{"formula": "bixbyite In2O3", "case": "substitutional zinc on the indium site (Zn_In), charge +1, spin 1, on the In site with 6 O at a mean 2.19 Å, about C2 symmetry, nucleus: In with 6 O at 2.15 to 2.26 Å, 2.26 Å from the atom with the most spin, mean of 2 alike", "xc": "r²SCAN on HSE06 geometries", "remark": "a lower, rearranged state exists", "quadrupole coupling eQVzz/h of ¹¹⁵In [MHz]": 155, "net spin on the atom (in its Voronoi cell) [electrons]": -0.005}
{"formula": "InGaZnO4", "sg": "P2/m", "case": "oxygen–aluminum complex (O_i–Al_Zn), Ga and Zn ordered in rows, charge 0, spin 1/2, about C1 symmetry, nucleus: In with 6 O at 2.16 to 2.23 Å, 3.44 Å from the atom with the most spin", "xc": "PBEsol on HSE06 geometries", "remark": "this charge is never the stable one", "quadrupole coupling eQVzz/h of ¹¹⁵In [MHz]": 133, "net spin on the atom (in its Voronoi cell) [electrons]": 0.000}